When the (11-20) surface of NiCu (P-6m2) (6.2 Å film) is calculated with r2SCAN (remark: doubtful: it includes the strain energy of another functional's geometry), the surface energy γ is 2.15 J/m2. We ran r2SCAN on the point defect Ge_{Pd} (q = 0) in MnP-type PdGe (No. 62) (32 atoms/cell) and found that its N(E) within ~0.4 eV of EF is 0.317 states/eV per atom. We ran PW91 on BaCaSn2O6 (No. 225) (remark: doubtful: the cell and its end members may not have kept one structure) and found that its enthalpy of mixing ΔH_mix from the Pm-3m end members BaSnO3 and CaSnO3 is 10.39 meV atom⁻¹. We ran PET-OMat-S (machine-learned potential) on Hf substituting for Sn (site 1 of 2) in Sn2Si3GeN8 (Pm) (1 in 4) and found that its substitutional energy is -4.08 eV. When chalcopyrite AgInS2(110) (d_slab = 6.3 Å) is calculated with HSE06@PBE, the EA is 4.08 eV. We ran PBEsol on Re3N (No. 38) (with +3% equibiaxial strain applied parallel to (11-20)) and found that its lattice parameter a is 7.321 angstrom, its lattice parameter b is 2.750 angstrom and its c is 5.008 angstrom. We ran PBE on Cu4BiP3S4 (No. 6) (remark: doubtful: it includes the strain energy of another functional's geometry) and found that its E_form is -0.15 eV atom⁻¹. We ran PBE on CaAl2Ge2(10-11) (No. 164) (d_slab = 6.5 Å) and found that its surface energy γ is 0.88 J/m2.